We ran r²SCAN+rVV10 on adsorbed Zn cluster of size n = 4 on W(110) (minimum-energy piled-up or vertical arrangement) and found that its minimum Zn-Zn interatomic distance in the cluster is 2.46 Å, its shortest distance to a surface W atom is 2.62 Å, its Q<sub>Bader</sub> of the cluster is -0.23 e, its net Hirshfeld spin moment of the cluster is 0.0 μB and its metal–support adhesion energy of the whole cluster, with the free cluster held in its adsorbed shape (positive if bound) is 6.18 eV.